Computed values

| Compound | Space group | System | Functional | Remark | Result |
|---|---|---|---|---|---|
| PdW15 | #166 | far configuration | r2SCAN+SOC | - | density of states within about 0.4 eV of the Fermi level 0.510 states/eV per atom |
| La8SiGe5 | I-4 | neutral La interstitial, 28-atom cell | PBEsol | - | density of states within about 0.4 eV of the Fermi level 0.653 states/eV per atom |
| Ru3PtGa4 | #166 | neutral Pt vacancy (V_Pt), 32-atom cell, μi = μi(pure element) | r2SCAN+SOC | doubtful: it includes the strain energy of another functional's geometry | defect formation energy 2.03 eV |
| hexagonal Co3N | - | Se atom occupying a N lattice site (Se_N), sublattice concentration 1/6 | MACE-MPA-0 (machine-learned potential) | - | substitution energy 2.25 eV |
| Au4Sn3Sb | #25 | - | MS0 | - | volume 21.4 Å³/atom |
| NbVCo2Ge2 | #6 | Fe atom occupying a Co lattice site (Fe_Co) (site 1 of 8), sublattice concentration 1/16 | r2SCAN | - | lattice constant a 7.891 Å; lattice constant b 3.948 Å; lattice constant c 11.83 Å; mean distance from the doped site to its 8 nearest neighbours 2.435 Å; change in volume per atom 0.266 % |
| TaMo7 | #166 | (10-10) face, 5.1 Å thin film | PBEsol | - | density of states within about 0.2 eV of the Fermi level 1.113 states/eV per atom |
| Nb4AlC2P | #187 | Hg atom occupying an Al lattice site (Hg_Al), sublattice concentration 1/4 | HSE06 | - | density of states within about 0.4 eV of the Fermi level 0.315 states/eV per atom |